First-principles data

According to r²SCAN+rVV10, the reaction C6H9* + H2O → BuCCH + OH* at a full inhibitor layer of 1-hexyne (bound by BuCCH + OH* → C6H9* + H2O; 5.0 per nm²) on a-HfO2 slab with 6.7 surface OH per nm² (lateral cell area: 1.19 nm²) (remark: one patch of a glass that a learned potential made; other bonds change too; the reference surface relaxed to a lower form) has a Bader charge of the reacting Hf atom at the transition state of 2.72 e, a Bader charge of the reacting C atom at the transition state of -0.09 e, a Bader charge of the reacting O atom at the transition state of -1.23 e and a Bader charge of the reacting H atom at the transition state of 0.45 e.
According to transition-state theory on rev-vdW-DF2//r²SCAN+rVV10, the reaction MoO2Br2 → MoO2Br* + Br* at a full inhibitor layer of aniline (bound by aniline → C6H6N* + ½ H2; 2.7 per nm²), less one molecule per cell, on clean tungsten (110) surface (1.48 nm² supercell, gas pressure 10 Pa) (remark: not checked against measurements; the product can fall back, so it assumes a further step that takes 1 s; with estimated vibrations) has a log10 of the net rate per site in s⁻¹, ignoring competing reactions (250 °C) of -0.9, a log10 of the net rate per site in s⁻¹, ignoring competing reactions (400 °C) of -0.5 and a log10 of the net rate per site in s⁻¹, ignoring competing reactions (550 °C) of -0.2.
According to transition-state theory on optB88-vdW//r²SCAN+rVV10, bis(ethylcyclopentadienyl)ruthenium adsorbed on a full inhibitor layer of (dimethylamino)trimethylsilane (bound by SiMe3(NMe2) + H* → SiC3H9* + C2H7N; 2.5 per nm²) on amorphous Si2N2O with 1.7 NH2, 3.4 OH and 3.4 NH per nm² (1.18 nm² cell) (remark: not checked against measurements; one patch of a glass that a learned potential made; the slab has a lower form; with estimated vibrations) has a Arrhenius activation energy of molecular desorption (250 °C) of 0.76 eV, a log10 of the rate constant of molecular desorption in s⁻¹ (150 °C) of 9.1, a log10 of the rate constant of molecular desorption in s⁻¹ (250 °C) of 10.9 and a log10 of the rate constant of molecular desorption in s⁻¹ (350 °C) of 12.1.
According to transition-state theory on rev-vdW-DF2//r²SCAN+rVV10, the reaction LaCp3 → C15H14La* + H* (by C-H scission, on the surface's metal atoms; LaCp3 = tris(cyclopentadienyl)lanthanum) at a full inhibitor layer of aniline (bound by aniline → C6H6N* + ½ H2; 4.5 per nm²), less one molecule per cell, on pristine (100) surface of TiN (1.78 nm² supercell, gas pressure 10 Pa) (remark: not checked against measurements; with estimated vibrations) has a Arrhenius activation energy of the reaction from the adsorbed state (250 °C) of 0.93 eV, a log10 of the rate constant of the reaction from the adsorbed state in s⁻¹ (250 °C) of 3.7 and a log10 of the reaction probability per collision (250 °C) of -6.9.
At the HSE06-D3(BJ)//r²SCAN+rVV10 level, H2 adsorbed on hydroxylated monoclinic ZrO2(-111), with 4.5 bridging OH per nm², carrying the product of Ru(acac)2(CO)2 → Ru(acac)(CO)2* + acac* (lateral cell area: 1.33 nm²) (remark: not checked against measurements; the precursor's own reaction is doubtful) shows a molecular adsorption energy (negative if bound) of -0.11 eV.
At the RPBE//r²SCAN+rVV10 level, H2 adsorbed on a full inhibitor layer of acetylacetone (enol) (bound by Hacac → C5H7O2* + H*; 2.6 per nm²) on clean (001) surface of C54-type TiSi2 (lateral cell area: 1.57 nm²) (remark: r2SCAN+rVV10 missed its lab check on layers' densities and losses; the slab has a lower form) shows a molecular adsorption energy (negative if bound) of 0.02 eV.
According to transition-state theory on optB88-vdW//r²SCAN+rVV10, the reaction Ru(EtCp)2 → Ru(EtCp)* + EtCp* (Ru(EtCp)2 = bis(ethylcyclopentadienyl)ruthenium) on pristine (110) surface of NiAl (0.92 nm² supercell, gas pressure 10 Pa) (remark: r2SCAN+rVV10 missed its lab check on sticking probabilities; a lower path may exist; crowded by its periodic images; the product can fall back, so it assumes a further step that takes 1 s; with estimated vibrations) has a log10 of the net rate per site in s⁻¹, ignoring competing reactions (150 °C) of -9.9, a log10 of the net rate per site in s⁻¹, ignoring competing reactions (250 °C) of -9.6, a log10 of the net rate per site in s⁻¹, ignoring competing reactions (350 °C) of -10.2 and a log10 of the net rate per site in s⁻¹, ignoring competing reactions (450 °C) of -10.6.
According to transition-state theory on optB88-vdW//r²SCAN+rVV10, bis(N,N'-diisopropylacetamidinato)manganese adsorbed on a full inhibitor layer of (dimethylamino)trimethylsilane (bound by SiMe3(NMe2) + H* → SiC3H9* + C2H7N; 2.8 per nm²), less one molecule per cell, on a-SiO2 slab with 4.1 surface OH per nm² (1.45 nm² supercell, gas pressure 10 Pa) (remark: not checked against measurements; crowded by its periodic images; one patch of a glass that a learned potential made; the slab has a lower form; with estimated vibrations) has a log10 of the equilibrium fractional coverage by the intact molecule, ignoring reactions (250 °C) of -4.2.
At the transition-state theory on rev-vdW-DF2//r²SCAN+rVV10 level, the reaction AlEt3 → AlEt2* + Et* (AlEt3 = triethylaluminium) at a full inhibitor layer of butanethiol (bound by BuSH → C4H9S* + ½ H2; 6.1 per nm²) on clean copper (111) surface (1.48 nm² supercell, gas pressure 10 Pa) (remark: not checked against measurements; a higher saddle may lie on the way; a surface atom is drawn up, over an unknown barrier; an inhibitor lifts off the surface, over an unknown barrier; from a constrained structure, not a true saddle; includes a rearrangement of the surface; the inhibitors move aside, over an unknown barrier; the top may be a constrained point on the way into the layer; with estimated vibrations) shows a log10 of the rate constant of the reaction from the adsorbed state in s⁻¹ (250 °C) of -8.1.
At the transition-state theory on r²SCAN+rVV10 level, the reaction [C6H5N]H* + MoO2(acac)2 → [C6H5N]MoO2(acac)* + Hacac (MoO2(acac)2 = bis(acetylacetonato)dioxomolybdenum) at a full inhibitor layer of aniline (bound by aniline + OH* → C6H6N* + H2O; 4.5 per nm²), less one molecule per cell, on amorphous Al2O3 with 7.2 OH per nm² (1.11 nm² cell, gas at 10 Pa) (remark: not checked against measurements; crowded by its periodic images; one patch of a glass that a learned potential made; the slab has a lower form; with estimated vibrations) shows a log10 of the net rate per site in s⁻¹, ignoring competing reactions (150 °C) of -12.6, a log10 of the net rate per site in s⁻¹, ignoring competing reactions (250 °C) of -11.1 and a log10 of the net rate per site in s⁻¹, ignoring competing reactions (350 °C) of -10.0.
According to r²SCAN+rVV10, the reaction C4H9O3P* + H* → C4H10 + O3P* at a full inhibitor layer of butylphosphonic acid (bound by BuPO3H2 → PC4H10O3* + H*; 2.8 per nm²) on w-CoO(0001) with a bridging OH density of 5.7 × 10¹⁴ cm⁻² (Co native oxide model) (lateral cell area: 1.40 nm²) (remark: this method missed its lab check on layers' densities and losses; other bonds change too) has an activation barrier of 2.83 eV.
At the optB88-vdW//r²SCAN+rVV10 level, the reaction MoO2Cl2 → MoO2Cl* + Cl* at a full inhibitor layer of aniline (bound by aniline → C6H6N* + ½ H2; 4.0 per nm²), less one molecule per cell, on Ru(0001), with a quarter layer of O in hcp hollows (2×2) (1.76 nm² cell) (remark: not checked against measurements) shows a reaction energy (from the separated reactants to the adsorbed products) of -2.44 eV.
At the transition-state theory on rev-vdW-DF2//r²SCAN+rVV10 level, the reaction Si(OH)(OtBu)3 → Si(OH)(OtBu)2* + OtBu* (Si(OH)(OtBu)3 = tris(tert-butoxy)(hydroxy)silane) at a full inhibitor layer of butanethiol (bound by BuSH → C4H9S* + ½ H2; 5.9 per nm²), less one molecule per cell, on clean molybdenum (110) surface (1.54 nm² supercell, gas pressure 10 Pa) (remark: not checked against measurements; a structure isn't fully relaxed; a surface atom is drawn up, over an unknown barrier; from a constrained structure, not a true saddle; the inhibitors move aside, over an unknown barrier; with estimated vibrations) shows a log10 of the rate constant of the reaction from the adsorbed state in s⁻¹ (250 °C) of -70.2.